{"compound": "monoclinic (NO)(PF₆)", "space_group": "Pc", "method": "the Bethe-Salpeter equation for an X-ray absorption spectrum (on r2SCAN's bands)", "cross-section at the first peak of the O K edge by the Bethe-Salpeter equation [Mb]": 9.61}